DFT (r2SCAN) predicts that In₂SSeTe (Cm) has a mean distance from the In site to its 4 nearest neighbours of 2.646 Å. DFT (r2SCAN) gives NaCd2InSe3S (Cm) a mean distance from the In site to its 4 nearest neighbours of 2.563 Å. DFT (r2SCAN) predicts that InSi<sub>3</sub>C<sub>3</sub>N (Pm) has a mean distance from the In site to its 4 nearest neighbours of 2.149 Å. hybrid DFT (HSE06) gives In<sub>2</sub>Ag<sub>2</sub>TeSe<sub>3</sub> (C2) a mean distance from the In site to its 4 nearest neighbours of 2.657 Å. DFT (r2SCAN) predicts that ordered InP<sub>0.25</sub>As<sub>0.75</sub> (Pm) has a mean distance from the In site to its 4 nearest neighbours of 2.624 Å.